{"compound": "B2 CdO", "system": "P = 12 GPa", "method": "DFT (PBEsol)", "density of states within about 0.2 eV of the Fermi level [states/eV per atom]": 0.236, "mean Fermi velocity [10⁵ m/s]": 1.655}